Simulation summary

Formula, Space group, Functional, Remark, mh* (harmonic average over directions) [m_e]
ScGaP2O8, "P-4, #81", r2SCAN meta-GGA, doubtful, 5.954
CaPbHf2O6, "P4/mmm, #123", TPSS, doubtful, 1.820